Simulation summary

1. the gas-phase dissociation W(CO)5(SMe2) → W(CO)4(SMe2) + CO: r2SCAN-D4//ωB97X-D3(BJ) (remark: not checked against measurements) bond dissociation energy at 0 K 1.94 eV
2. alpha-Al2O3, carbon incorporated on the aluminum sublattice adjacent to zirconium incorporated on the aluminum sublattice, charge +1, spin 1/2, about C3 symmetry, nucleus: Al with 6 O at 1.82 to 2.14 Å, 3.19 Å from the atom with the most spin, mean of 3 alike: r2SCAN on HSE06 geometries (remark: this charge is never the stable one) quadrupole coupling eQVzz/h of ²⁷Al 5.07 MHz, net spin on the atom (in its Voronoi cell) 0.006 electrons